First-principles data

solid ZrF₄ in C2/c, etch reaction ZrF4(s) + DME(g) → ZrF4(DME)(g) (DME = 1,2-dimethoxyethane) by ωB97M-V//r2SCAN+rVV10 (remark: only r2SCAN+rVV10 has a lab check's verdict) → overall energy of reaction per atom etched 1.18 eV